Simulation summary

At the r2SCAN+rVV10 level, an Al atom (bonded to 3 O, and to O of the surface) of intact adsorbed Al(OiPr)3 on hydroxylated α-Al₂O₃(0001) surface with 15.3 bridging OH groups per nm² (adsorbed at an areal density of 0.73/nm²) shows a distance from Al to its nearest bonded O neighbour of 1.73 Å, a maximum bond distance r_max(Al–O) of 1.74 Å, an Al–O(surf) bond length of 1.83 Å and a height above the topmost non-hydrogen atom of the adsorbate-free surface of 1.9 Å.